Computed values

FeB2 (iron diboride) [Pnma, orthorhombic], (010)-plane biaxial strain: +2% by DFT (PBEsol) -> E(ε) − E(0) 11.79 meV atom⁻¹, half-trace of the in-plane stress tensor (compression negative) 13.06 GPa
FeGaO2Cl2, ultrathin sheet by HSE06 hybrid DFT -> calculated energy gap 3.28 eV
CoNiTi2O6 [R3, rhombohedral], uniaxial strain ε = +3.6% along [0001] by rigid-ion Morse (force field) (remark: not the ground state) -> mean atomic volume 10.8 Å³ per atom
InGa2ScN4 [P-42m, tetragonal] by B3LYP -> calculated minimum direct band gap 3.466 eV
Zn4GeSiO8 [P3m1, trigonal] by mBJ -> electron effective mass m* 0.41 m_0
Zr3VC4 [Pm-3m, cubic] by DFT-LDA -> N(E) within ~0.2 eV of EF 0.342 states/eV per atom
cubic tungsten trioxide by r2SCAN meta-GGA -> transverse elastic wave velocity in the polycrystal 4.428 km/s, ΘD (elastic) 613.6 K; vs measured: WO3 (phase not stated): Debye temperature = 380 K (1 to 55 K, calorimetric, heat capacity)
Sr4Ti3O10 [I4/mmm, tetragonal], uniaxial strain ε = +0.8% along [100] by DFT (PBEsol) -> mh* (harmonic average over directions) 1.443 m_0, E(ε) − E(0) 0.578 meV atom⁻¹, axial stress under uniaxial loading (tensile positive) 2.035 GPa